DFT results

## clean (-111) face of HfO2 in the monoclinic phase, surface O atom (bonded to 2 Hf, and to Ti of the adsorbate; 0.2 Å above the adsorbate-free surface's top heavy atom) beside reacted TiI4 (split into I3Ti (on Hf and O) and I (on Hf)), coverage 0.76 × 10¹⁴ cm⁻²
HSE06 ΔSCF on r²SCAN+rVV10 geometries results
remark: its lab check passed, but had no case like this; other products may be lower
O 1s BE (vs. E_vac of the adsorbate-free surface, one-point calibration to experiment): 536.18 eV
ΔE_B(O 1s) relative to the substrate line: 0.69 eV

## monoclinic ZrO2(-111) hydroxylated to 4.5 bridged OH groups/nm², surface O atom (bonded to 3 Zr, and to Si of the adsorbate; 1.1 Å below the adsorbate-free surface's top heavy atom) beside intact adsorbed SiH2(NEt2)2, coverage 0.75 × 10¹⁴ cm⁻²
HSE06 ΔSCF on r²SCAN+rVV10 geometries results
remark: its lab check passed, but had no case like this; a bond of the surface opens
O 1s BE (vs. E_vac of the adsorbate-free surface, one-point calibration to experiment): 535.27 eV
ΔE_B(O 1s) relative to the substrate line: 0.63 eV

## clean anatase TiO2(101) surface, surface O atom (bonded to 2 Ti, and to Al of the adsorbate; 0.1 Å above the adsorbate-free surface's top heavy atom) beside intact adsorbed AlMe3, coverage 0.86 × 10¹⁴ cm⁻²
PBEsol ΔSCF on r²SCAN+rVV10 geometries results
remark: its lab check passed, but had no case like this
O 1s BE (vs. E_vac of the adsorbate-free surface, one-point calibration to experiment): 535.95 eV
ΔE_B(O 1s) relative to the substrate line: 0.28 eV

## hydroxylated wurtzite ZnO(0001) (5.6 bridging OH/nm²), surface O atom (bonded to H and Zn, and to Zn of the adsorbate; 0.6 Å above the adsorbate-free surface's top heavy atom) beside the adsorbed product of the step O-ZnEt* + N2O → O-Zn(OEt)* + N2 (earlier: ZnEt2 binds at O-H and loses Et as C2H6), coverage 0.92 × 10¹⁴ cm⁻²
HSE06 ΔSCF on r²SCAN+rVV10 geometries results
remark: its lab check passed, but had no case like this; the slab has an unscreened polarization field; the slab's own field lowers the top's lines by roughly 0.2 eV against the substrate's; the product may have lower forms
O 1s BE (vs. E_vac of the adsorbate-free surface, one-point calibration to experiment): 534.81 eV
ΔE_B(O 1s) relative to the substrate line: 1.69 eV

## amorphous SiO2 with a surface OH density of 4.1 nm⁻², surface O atom (bonded to Si, and to Si of the adsorbate; 0.4 Å below the adsorbate-free surface's top heavy atom) beside the adsorbed product of the step O-SiHMe(OEt)* + H2O → O-SiHMe(OH)* + EtOH (earlier: SiHMe(OEt)2 binds at O-H and loses OEt as EtOH), coverage 0.69 × 10¹⁴ cm⁻²
r²SCAN ΔSCF on r²SCAN+rVV10 geometries results
remark: its lab check passed, but had no case like this; one small patch, and a learned potential made the glass; the surface is metastable, as it has a lower form; the product may have lower forms
O 1s BE (vs. E_vac of the adsorbate-free surface, one-point calibration to experiment): 537.95 eV
ΔE_B(O 1s) relative to the substrate line: -0.25 eV
O 1s XPS shift due to initial-state effects, measured from the substrate's own peak: -0.35 eV
final-state component of the O 1s CLS (referenced to the substrate line): 0.10 eV